reaction of SiH(OH)<sub>2</sub>-SiH<sub>3</sub> with H<sub>2</sub>O<sub>2</sub>/NH<sub>3</sub> in water (Si-Si bond oxidation, silicon cluster model), 3 extra explicit H2O, preassociated etchant at 1 mol/L, multistep oxidation
functional: ωB97M-V/C-PCM//B3LYP-D4
remark: this method missed its lab check
Gibbs free energy of the reactant complex relative to the separated reactants at 25 °C: 24.6 kJ/mol
free energy of the Si–O bond-forming transition state TS1 relative to the isolated reactants at 25 °C: 46.7 kJ/mol
free energy of the adduct intermediate relative to the isolated reactants at 25 °C: 35.2 kJ/mol
TS2 free energy at 25 °C referenced to infinitely separated reactants (Si-O bond making, Si-Si and O-O bond breaking, 2 H transfers): 46.1 kJ/mol
ΔG of the product complex vs. separated reactants (25 °C): -531.4 kJ/mol

B-niobia (C2/c, no. 15), Pt-for-Nb substitution (PtNb), under the most favourable growth conditions for the dopant, Δμ_Pt = 0 eV and Δμ_Nb = -7.36 eV relative to the elemental phases
functional: r²SCAN with HSE06 band edges
remark: the defect may not keep this charge in a larger cell; not checked against measurements
charge-state +3 formation energy (E<sub>F</sub> at the VB maximum): -0.07 eV

removal of CO from gaseous Cr(C<sub>2</sub>H<sub>4</sub>)(CO)<sub>5</sub> to leave Cr(C<sub>2</sub>H<sub>4</sub>)(CO)<sub>4</sub>
functional: r²SCAN-D4//ωB97X-D3(BJ)
remark: not checked against measurements
dissociation energy at 0 K: 1.59 eV

gaseous ZrCl3(NCO), name: trichloro(isocyanato)zirconium
functional: binary-encounter-Bethe (BEB) theory on G0W0 levels//ωB97X-D3(BJ)
remark: not checked against measurements
Maxwellian EII rate coefficient at kT_e = 2 eV: 2.5e-16 m³/s
Maxwellian EII rate coefficient at kT_e = 3 eV: 2.7e-15 m³/s
Maxwellian EII rate coefficient at kT_e = 5 eV: 2.1e-14 m³/s
Maxwellian EII rate coefficient at kT_e = 10 eV: 1.2e-13 m³/s

one adsorbed W atom on the bare (100) surface of TaC
functional: r²SCAN+rVV10
remark: this method missed its lab check on barriers
hopping diffusion barrier E<sub>hop</sub> along the lowest-barrier direction: 0.332 eV

monoclinic hafnium dioxide, complex formed by a Sc-for-Hf substitution and a Ta-for-Hf substitution (ScHf–TaHf), charge +1, spin 1/2, about C1 symmetry, nucleus: O with 3 Hf at 2.04 to 2.18 Å, 2.72 Å from the atom with the most spin
functional: r²SCAN on HSE06 geometries
∫(ρ↑ − ρ↓) dV over the atom's Voronoi cell: 0.070 electrons

gaseous ClO2, name: chlorine dioxide
functional: binary-encounter-Bethe (BEB) theory on G0W0 levels//ωB97X-D3(BJ)
remark: not checked against measurements
Maxwellian EII rate coefficient at kT_e = 2 eV: 5.7e-17 m³/s
Maxwellian EII rate coefficient at kT_e = 3 eV: 6e-16 m³/s
Maxwellian EII rate coefficient at kT_e = 5 eV: 4.9e-15 m³/s
Maxwellian EII rate coefficient at kT_e = 10 eV: 3.1e-14 m³/s

the reaction Ir(acac)(CO)2* + O* → Ir(acac)(CO)* + CO2* on Ir(211) precovered with 7.7 O per nm², 1.82 nm² cell, acac: acetylacetonate
functional: harmonic transition-state theory on optB88-vdW//rev-vdW-DF2
remark: the same calculation in rev-vdW-DF2 missed its lab check on clean surfaces' barriers; an adsorbed state may be short-lived; it may split as it lands; the path may rise further; only an estimate, as no saddle converged; may be too fast, as any rise to the separated fragments isn't counted
log10 of the site-normalized forward rate constant in s⁻¹ at unit coverages, 200 °C: 3.6
log10 of the site-normalized forward rate constant in s⁻¹ at unit coverages, 300 °C: 5.2
log10 of the site-normalized forward rate constant in s⁻¹ at unit coverages, 400 °C: 6.4

amorphous SiO<sub>2</sub> surface bearing 1.4 free OH groups per square nanometer, etch step (*O)2Si(OH)2 + H2O(g) + H2O(g) → (*O)Si(OH)3 + *OH + H2O(g) (H2O breaking the Si-O back bond, with a second H2O as the proton's relay; once the site has reacted with 1 H2O), reaction site: Si, initial bonds to O: 1.61, 1.63, 1.63 and 1.64 Å, bond broken: 1.61 Å, cell area: 1.45 nm²
functional: r²SCAN+rVV10
remark: one patch of a glass that a learned potential made; one site of one small amorphous model; the surface is metastable, as it has a lower form
change in perpendicular dipole moment per cell from the starting surface to the end of the step (positive towards the vacuum, any evolved gas removed): -0.34 e Å

gas-phase ion-pair formation e⁻ + Ni(OH)(hfac) → Ni(hfac)⁺ + OH⁻ + e⁻, hfac: hexafluoroacetylacetonato
functional: PBE0-D3(BJ)//ωB97X-D3(BJ)
remark: not checked against measurements
thermochemical reaction threshold ΔE(0 K): 10.02 eV

Ge–Si oxidation by HO<sub>2</sub>⁻(aq) in SiGe modeled as the GeH<sub>2</sub>F-SiH<sub>3</sub> cluster, stepwise oxidation mechanism, 3 additional explicit waters, etchant concentration 1 mol/L
functional: LC-ωPBE-D3(BJ)/SMD//B3LYP-D4
remark: this method missed its lab check; counts from a minimum that may not be reached; ωB97M-V's barriers for Ge and SiGe are far above those from measured etch rates
Gibbs free energy of activation ΔG‡ at 25 °C for the greatest climb from the reactants or any previously reached minimum (whether or not on the path): 65.9 kJ/mol
log10 of the pseudo-first-order Eyring rate constant per bond in s⁻¹ at 25 °C and 1 mol/L etchant: 1.2

GaF3(01-12) at its fivefold site, reaction Ga* + F* + Hdmae(g) → Ga(dmae)* + HF(g) (dmae = 2-dimethylaminoethoxide) at a top Ga atom (originally bonded to 5 F), 2.01 nm² cell
functional: ωB97M-V//r²SCAN+rVV10
remark: not checked against measurements
reaction energy of ligand uptake: -1.58 eV

HCl/GaAs(110) (2.2 molecules nm⁻² adsorbed on the clean surface), in-plane supercell area: 1.35 nm2
functional: r²SCAN+rVV10
remark: this method missed its lab check on level shifts
modification-induced vacuum level shift, measured against the potential deep inside the slab: 0.63 eV

Ba/Mo co-doped tetragonal ZrO<sub>2</sub> (P42/nmc) with 3.12% Ba and 3.12% Mo on the cation sites, no applied stress, one SQS realization with cell contents Zr<sub>30</sub>BaMoO<sub>64</sub>
functional: hybrid DFT (HSE06)
remark: the same calculation in r2SCAN+rVV10 missed its lab check
ε<sub>r</sub>^S (static, mean): 45.6
minimum principal value of the static relative permittivity tensor at fixed strain: 20.9
intermediate principal value of the clamped static dielectric tensor: 55.1
largest eigenvalue of the static dielectric tensor at fixed strain: 60.8

Ni substituting for Al at the Σ5 (310)[001] symmetric tilt grain boundary in θ-CuAl2, 1.1 solute atoms per nm²
functional: LAK + Landauer transport
remark: the same calculation in r2SCAN missed its lab check on pure metals' clean boundaries; may include another fault beside the boundary; may not be converged
RA_doped − RA_clean: 0.069 fΩ m²
specific resistance: 0.593 fΩ m²
mean electron reflectance: 35.1 %
Landauer G/A: 0.5908 ×10¹⁵ S/m²

gaseous In(allyl), name: (allyl)indium
functional: binary-encounter-Bethe (BEB) theory on G0W0 levels//ωB97X-D3(BJ)
remark: not checked against measurements; a structure keeps a stray imaginary mode
total electron ionization cross section at 50 eV: 13.0 Å²
total electron ionization cross section at 70 eV: 13.4 Å²
total electron ionization cross section at 100 eV: 12.9 Å²
total electron ionization cross section at 200 eV: 10.2 Å²
total electron ionization cross section at 500 eV: 6.05 Å²
total electron ionization cross section at 1000 eV: 3.70 Å²

elementary step NH<sub>3</sub>* → NH<sub>2</sub>* + H* on I-covered Mo(321) with 6.3 preadsorbed I atoms per nm², periodic surface cell of 1.11 square nanometres
functional: r²SCAN+rVV10//rev-vdW-DF2
remark: the same calculation in rev-vdW-DF2 missed its lab check on clean surfaces' barriers; the barrier may be too high, as the path starts above the reactants' lowest state; the layer rearranges into a higher form than its reference, and a lower one may exist
intrinsic activation energy of the surface step, from the adsorbed reactant: 1.11 eV
activation barrier for the back reaction starting from separately adsorbed products: 1.92 eV
ΔΔE_TS (covered − clean, each vs. gas phase): 0.63 eV

adsorbed P on the (111) surface of ferromagnetic Ni, P at its most stable site, 2.1 atoms/nm²
functional: rev-vdW-DF2
remark: this method missed its lab check on pure metals
energy of adsorption per phosphorus atom from PH<sub>3</sub> gas with 3/2 H<sub>2</sub> gas given off (negative for an exothermic process): -1.68 eV

a-TeO<sub>2</sub>, reaction Te-O + H2O → Te-OH + H-O of one molecule with one Te-O bond, single 2.11 Å bond picked for low TS energy, attacked Te 4-fold coordinated by O, leaving O 2-fold coordinated by Te, bond angle at that O 125°
functional: rev-vdW-DF2 on r²SCAN+rVV10 geometries
remark: not checked against measurements; a learned potential made the glass
insertion energy of the intact molecule from the gas phase to a site beside the bond in the empty glass: -0.53 eV

hydroxylated m-ZrO<sub>2</sub>(001) slab with 7.5 bridge-bonded OH per nm² of surface, N atom (in C7H12HfNO; bonded to 2 C and Hf; accepting an H bond from O) of the adsorbed product of the step O-Hf(C5H5)(NMe2)2* + H2O → O-Hf(C5H5)(NMe2)(OH)* + HNMe2 (earlier: HfCp(NMe2)3 binds at O-H and loses NMe2 as HNMe2), at a coverage of 0.93/nm²
functional: r²SCAN ΔSCF on r²SCAN+rVV10 geometries
remark: its lab check passed, but had no case like this; the product may have lower forms
N 1s BE (vs. E<sub>vac</sub> of the adsorbate-free surface, one-point calibration to experiment): 402.33 eV

Ta<sub>4</sub>N<sub>5</sub> (I4/m, no. 87), Sn-for-N substitution (SnN), most favorable crystallographically distinct site, rich conditions limited only by the pure elements or spontaneous vacancies, no other intermetallics or compounds included
functional: PBEsol on r²SCAN geometries
remark: not checked against measurements
defect formation energy of dissolved Sn, Ta-rich chemical potentials, bulk Sn reference: 4.66 eV
defect formation energy of dissolved Sn, N-rich chemical potentials, bulk Sn reference: 6.93 eV

180° domain wall lying on (11-20) in R3c LiNbO<sub>3</sub>, the Y wall
functional: r²SCAN+rVV10
remark: not checked against measurements
calculated E<sub>g</sub> (of a single domain, on the supercell's k-mesh): 4.0 eV
calculated E<sub>g</sub> (with the walls, on the supercell's k-mesh): 3.5 eV
valence-band edge shift with respect to the single domain: 0.07 eV
conduction-band edge shift relative to a single domain: -0.40 eV

wurtzite aluminium nitride, complex formed by a Ga-for-Al substitution and H at an interstitial site (Ga<sub>Al</sub>–H<sub>i</sub>), charge -1, Cs symmetry, local vibrational mode: the 3rd highest of 3
functional: PBEsol at r²SCAN's lattice
ν<sub>harm</sub>: 1332 1/cm

VSi<sub>2</sub> (vanadium disilicide) (P6<sub>2</sub>22, no. 180), oxygen trapped by the vanadium vacancy, O adjacent to 3 Si, relative to the defect-free crystal and gas-phase O<sub>2</sub>, pure V as reservoir for the removed V
functional: r²SCAN+rVV10 on rescaled r²SCAN geometries
remark: not checked against measurements
E<sub>sol</sub> (no ZPE): 1.60 eV
dissolution energy with r2SCAN zero-point correction: 1.63 eV